| compound | symmetry | theory | result | measured |
|---|---|---|---|---|
| ordered Ba<sub>0.5</sub>Sr<sub>0.5</sub>Al<sub>2</sub>O<sub>4</sub> | P2<sub>1</sub> | DFT (r2SCAN) | density 3.83 g/cm³; energy above competing phases 21 meV/atom; cohesive energy 6.24 eV/atom | - |
| IrFe<sub>4</sub> | I4/m | DFT (r2SCAN) | density 11.09 g/cm³; energy above competing phases 5 meV/atom; cohesive energy 5.29 eV/atom; states at Fermi level 0.43 per eV per atom | - |
| Ca<sub>2</sub>AsF | Pmmn | DFT (r2SCAN) | density 3.25 g/cm³; energy above competing phases 34 meV/atom; cohesive energy 4.40 eV/atom | - |
| Zn<sub>2</sub>CaAs<sub>2</sub> | P-3m1 | r2SCAN+rVV10 | density 5.19 g/cm³; energy above competing phases -95 meV/atom; cohesive energy 3.14 eV/atom | density = 5.06 g/cm³ (CaAl2Si2 type, X-ray density, X-ray diffraction) |
| GeI<sub>2</sub>Br<sub>2</sub> | C2/c | r2SCAN+rVV10 | density 4.24 g/cm³; energy above competing phases 8 meV/atom; cohesive energy 2.46 eV/atom | - |
| La<sub>4</sub>Ge<sub>2</sub>Bi | I-42d | DFT (r2SCAN) | density 6.88 g/cm³; energy above competing phases 17 meV/atom; cohesive energy 4.69 eV/atom; states at Fermi level 0.67 per eV per atom | - |
| ordered CdSe<sub>0.75</sub>S<sub>0.25</sub> | P-43m | r2SCAN+rVV10 | density 5.42 g/cm³; energy above competing phases 5 meV/atom; cohesive energy 2.79 eV/atom | - |
| AuKF<sub>4</sub> | I4/mcm | DFT (r2SCAN) | density 5.07 g/cm³; energy above competing phases -109 meV/atom; cohesive energy 3.26 eV/atom | density = 5.07 g/cm³ (KBrF4 type, powder, X-ray density) |
| Ruddlesden–Popper Ti<sub>3</sub>La<sub>2</sub>Na<sub>2</sub>O<sub>10</sub> | - | DFT (r2SCAN) | density 4.94 g/cm³; energy above competing phases 6 meV/atom; cohesive energy 6.38 eV/atom | - |
| CaIrO3-type Al<sub>2</sub>O<sub>3</sub> | Cmcm | DFT (r2SCAN) | density 4.14 g/cm³; energy above competing phases 294 meV/atom; cohesive energy 6.16 eV/atom | Al2O3 (phase not stated): density = 4 g/cm³ (fiber), cohesive energy = 730 kcal/mol |
| Sc6SbSe5 | C2/m | DFT (r2SCAN) | density 5.13 g/cm³; energy above competing phases 41 meV/atom; cohesive energy 4.96 eV/atom; states at Fermi level 0.55 per eV per atom | - |
| Fe<sub>3</sub>Hf<sub>2</sub>Si | P6<sub>3</sub>/mmc | r2SCAN+rVV10 | density 10.91 g/cm³; energy above competing phases -19 meV/atom; cohesive energy 6.00 eV/atom; states at Fermi level 0.34 per eV per atom | - |
| Al<sub>4</sub>Ce<sub>3</sub>Si<sub>6</sub> | P-3m1 | DFT (r2SCAN) | density 4.24 g/cm³; energy above competing phases -1 meV/atom; cohesive energy 4.67 eV/atom; states at Fermi level 0.43 per eV per atom | - |
| Sb<sub>4</sub>Te<sub>3</sub> | R-3m | r2SCAN+D4 | density 6.36 g/cm³; energy above competing phases 7 meV/atom; states at Fermi level 0.03 per eV per atom | - |
| RhNi<sub>3</sub> | P6<sub>3</sub>/mmc | DFT (r2SCAN) | density 10.07 g/cm³; energy above competing phases 24 meV/atom; cohesive energy 4.83 eV/atom; states at Fermi level 1.42 per eV per atom | - |
| PdMnO<sub>4</sub> | Cmmm | r2SCAN+U | density 6.29 g/cm³; energy above competing phases 36 meV/atom; states at Fermi level 0.08 per eV per atom | - |